compound, space group, case, method, result
ordered Ta0.5Nb0.5As0.5P0.5, "Imm2, No. 44", -, PBEsol+DMFT, highest long-lived on-site d-electron moment in the paramagnetic (PM) phase 0.000 Bohr magnetons; max. instantaneous d moment 1.719 Bohr magnetons; mass enhancement m*/m 1.044
AuRh2La2, "P2/m, No. 10", -, PBEsol+DMFT, highest long-lived on-site d-electron moment in the paramagnetic (PM) phase 0.048 Bohr magnetons; max. instantaneous d moment 1.190 Bohr magnetons; mass enhancement m*/m 1.058
InNiAu2, "I-4m2, No. 119", at the lattice parameters of Au2AgIn, PBEsol+DMFT, highest long-lived on-site d-electron moment in the paramagnetic (PM) phase 0.339 Bohr magnetons; max. instantaneous d moment 1.001 Bohr magnetons; mass enhancement m*/m 1.934
RuYNaH6, "F-43m, No. 216", -, PBEsol+DMFT, highest long-lived on-site d-electron moment in the paramagnetic (PM) phase 0.022 Bohr magnetons; max. instantaneous d moment 1.279 Bohr magnetons